DFT results

| Compound | Symmetry | Theory | Result |
|---|---|---|---|
| C8H16N2NiS2 | C2/c | r²SCAN+rVV10 shifted to the HSE06 gap | refractive index at 589 nm (at 3° from c) 1.74; refractive index at 589 nm (along b) 1.86; refractive index at 589 nm (nearly perpendicular to the bc plane) 1.88 |
| Ir2TiHfLi2Ge2 | P-4m2 | r²SCAN shifted to the HSE06 gap | refractive index at 589 nm (across c) 4.63; refractive index at 589 nm (along c) 4.58 |
| sodium zinc indium chloride NaZnInCl4 | P21/m | r²SCAN+rVV10 shifted to the HSE06 gap | refractive index at 589 nm (along b) 1.88; refractive index at 589 nm (at 5° from a) 1.91; refractive index at 589 nm (nearly perpendicular to the ab plane) 1.96 |
| BaP4O11 | P21/c | r²SCAN shifted to the HSE06 gap | refractive index at 589 nm (along b) 1.48; refractive index at 589 nm (along c) 1.49; refractive index at 589 nm (perpendicular to the bc plane) 1.51 |